Calculated properties

Formula; Case; Theory; Remark; Harmonic wavenumber [cm-1]
amorphous InGaZnO4 with 6.9 OH per nm²; "band of the skeletal bend at Al bonded to two Cl and two O (mixed with the Al-Cl stretch of Cl bonded to Al and In; Zn-O stretch of O bonded to Al and two Zn; one mode per cell) at the reacting site before the step O-AlCl2* + H2O → O-AlCl(OH)* + HCl (earlier: AlCl3 monomer binds at O-H and loses Cl as HCl), 1.2 nm² cell"; DFT-PBEsol; "such values missed their lab check in r2SCAN+rVV10; one small patch, and a learned potential made the glass; less sure, as it couples to atoms that were held"; 438
Mo(110) with no preadsorbed species; "band of the in-plane vibration of H bonded to three Mo (mixed with the up-and-down vibration of H bonded to three Mo; the higher in wavenumber of 2 such; one mode per cell) at the reacting site after the step SiHMe3 → SiMe3* + H*, cell area 1.1 nm²"; rev-vdW-DF2; "such values missed their lab check in r2SCAN+rVV10; the product may have lower forms"; 815
(101)-oriented alpha-cristobalite SiO2 with 4.9 Q3 Si-OH surface sites per nm²; "band of the Mo-Cl stretch of Cl bonded to Mo (mixed with the skeletal bend at Mo bonded to Cl and three O; one mode per cell) at the reacting site after the step O-SiMe3* + MoO2Cl2 → O-MoO2Cl* + SiMe3Cl (earlier: SiMe3(NMe2) binds at O-H and loses NMe2 as HNMe2), cell area 1.6 nm²"; rev-vdW-DF2; "such values missed their lab check in r2SCAN+rVV10; the product may have lower forms; less sure, as it couples to atoms that were held"; 420
otherwise clean Si0.75Ge0.25(001)-2×1; band of the Si-H stretch of SiH bonded to three Si (one mode per cell) at the reacting site before the step Cl* + H* → HCl(g) (at the two atoms of one dimer (Si-Cl and Si-H)), 2.4 nm² cell; DFT-PBEsol; -; 2107